Computed values

## Na2Th2Ir5Si5 in Amm2
r2SCAN+rVV10 results
net spin moment: 0.00 Bohr magnetons per atom